| Compound | Space group | Method | Calculated band gap [eV] |
|---|---|---|---|
| PbGeAl₂F₁₀ | C2, No. 5 | HSE | 6.2 |
| FeNaCs₂F₆ | Fm3̄m, No. 225 | evGW0@r²SCAN | 8.8 |
| boron monoselenide (BSe) | Fmm2, No. 42 | HSE | 2.7 |
| Nb₂CuSb₃ | P4̄m2, No. 115 | optB88-vdW | 0.0 |